Relaxed structures from a DFT study of gaseous PdCl2(cod); name: dichloro(1,5-cyclooctadiene)palladium

They can include metastable forms and fragments. An ion may have rearranged or come apart. Learned potentials proposed many of the starting structures.

The neutral form of PdCl2(cod) (8 C, 2 Cl, 12 H and 1 Pd atoms, singlet), relaxed in ωB97X-D3(BJ):
23
pbc="F F F"
Pd 1.202 1.197 0.072
Cl 3.451 1.167 0.363
Cl 1.19 3.459 -0.086
C 0.304 -1.02 -1.707
C -1.023 -0.279 -1.473
C -0.843 1.057 -0.773
C -0.931 1.262 0.591
C -1.12 0.208 1.658
C -0.368 -1.108 1.39
C 1.007 -0.893 0.783
C 1.293 -0.901 -0.569
H 0.12 -2.088 -1.923
H 0.792 -0.609 -2.603
H -1.502 -0.097 -2.447
H -1.727 -0.9 -0.902
H -0.863 1.954 -1.4
H -1.035 2.299 0.924
H -0.762 0.639 2.605
H -2.199 0.017 1.798
H -0.956 -1.773 0.742
H -0.245 -1.644 2.343
H 1.865 -0.955 1.46
H 2.348 -0.992 -0.846

The cation of PdCl2(cod) (8 C, 2 Cl, 12 H and 1 Pd atoms, charge +1, doublet), relaxed in ωB97X-D3(BJ):
23
pbc="F F F"
Pd 1.183 1.168 0.07
Cl 3.426 1.598 0.266
Cl 1.653 3.411 0.044
C 0.281 -1.035 -1.719
C -1.045 -0.295 -1.475
C -0.854 1.036 -0.771
C -0.94 1.245 0.6
C -1.132 0.195 1.667
C -0.394 -1.125 1.39
C 0.978 -0.913 0.777
C 1.268 -0.921 -0.582
H 0.103 -2.104 -1.929
H 0.768 -0.631 -2.619
H -1.525 -0.102 -2.445
H -1.75 -0.912 -0.903
H -0.879 1.932 -1.403
H -1.062 2.283 0.933
H -0.777 0.623 2.617
H -2.214 0.021 1.804
H -0.984 -1.787 0.742
H -0.264 -1.663 2.34
H 1.835 -0.988 1.458
H 2.322 -1.038 -0.86

The anion of PdCl2(cod) (8 C, 2 Cl, 12 H and 1 Pd atoms, charge -1, doublet), relaxed in ωB97X-D3(BJ):
23
pbc="F F F"
Pd -0.083 -1.462 -2.562
Cl -2.064 -0.127 -2.739
Cl 1.665 -3.015 -3.043
C 0.758 1.033 -0.855
C 1.184 1.761 0.428
C 0.483 1.387 1.71
C -0.643 0.687 1.909
C -1.556 0.03 0.898
C -1.079 -1.363 0.465
C 0.244 -1.449 -0.265
C 1.018 -0.457 -0.813
H -0.287 1.241 -1.108
H 1.345 1.448 -1.691
H 2.268 1.603 0.585
H 1.07 2.851 0.277
H 0.986 1.758 2.614
H -0.931 0.537 2.959
H -1.72 0.647 0.007
H -2.55 -0.09 1.362
H -1.858 -1.816 -0.17
H -0.996 -2.007 1.361
H 0.717 -2.437 -0.22
H 2.029 -0.763 -1.11

The neutral form of PdCl(cod) (8 C, 1 Cl, 12 H and 1 Pd atoms, doublet), relaxed in ωB97X-D3(BJ):
22
pbc="F F F"
Pd 0.7 -1.669 0.578
Cl 0.292 -3.382 2.051
C 1.446 1.236 0.575
C -0.023 1.401 1.019
C -0.701 0.101 1.404
C -1.423 -0.697 0.563
C -1.651 -0.489 -0.918
C -0.452 0.087 -1.7
C 0.901 -0.478 -1.293
C 1.731 0.052 -0.325
H 1.789 2.164 0.082
H 2.076 1.121 1.472
H -0.043 2.075 1.889
H -0.609 1.904 0.238
H -0.701 -0.166 2.467
H -1.976 -1.526 1.019
H -2.535 0.156 -1.071
H -1.916 -1.469 -1.345
H -0.607 -0.126 -2.769
H -0.426 1.182 -1.619
H 1.349 -1.201 -1.984
H 2.778 -0.275 -0.335

The cation of PdCl(cod) (8 C, 1 Cl, 12 H and 1 Pd atoms, charge +1, singlet), relaxed in ωB97X-D3(BJ):
22
pbc="F F F"
Pd 0.629 -1.6 0.632
Cl -0.009 -3.031 2.17
C 1.475 1.256 0.528
C 0.035 1.339 1.064
C -0.567 -0.016 1.392
C -1.34 -0.803 0.504
C -1.626 -0.511 -0.944
C -0.456 0.13 -1.708
C 0.884 -0.46 -1.314
C 1.736 0.062 -0.365
H 1.74 2.18 -0.015
H 2.173 1.196 1.376
H 0.035 1.942 1.983
H -0.628 1.857 0.357
H -0.672 -0.266 2.455
H -1.983 -1.559 0.971
H -2.53 0.125 -0.989
H -1.912 -1.461 -1.42
H -0.605 -0.035 -2.785
H -0.434 1.219 -1.568
H 1.288 -1.245 -1.967
H 2.766 -0.32 -0.357

The anion of PdCl(cod) (8 C, 1 Cl, 12 H and 1 Pd atoms, charge -1, singlet), relaxed in ωB97X-D3(BJ):
22
pbc="F F F"
Pd -1.112 -0.672 -2.527
Cl -1.104 -0.611 -4.879
C 0.77 -1.627 -0.328
C 1.669 -0.425 0
C 1.462 0.093 1.407
C 0.5 0.879 1.912
C -0.663 1.567 1.244
C -0.892 1.289 -0.246
C -1.404 -0.108 -0.563
C -0.695 -1.334 -0.613
H 0.836 -2.339 0.519
H 1.192 -2.154 -1.201
H 2.721 -0.747 -0.085
H 1.528 0.351 -0.764
H 2.189 -0.286 2.139
H 0.561 1.071 2.994
H -1.58 1.301 1.804
H -0.536 2.657 1.399
H 0.012 1.533 -0.817
H -1.656 1.998 -0.609
H -2.477 -0.21 -0.334
H -1.321 -2.225 -0.451
